formula & symmetry & method & remark & E$_{mix}$ (ref. Mo$_2$Pt$_3$Au$_3$ and W$_2$Pt$_3$Au$_3$, both P4mm) [meV atom⁻¹] \\
\hline
Au$_3$Pt$_3$WMo & I4mm, tetragonal & DFT-PBEsol & doubtful: it includes the strain energy of another functional's geometry & -1.470 \\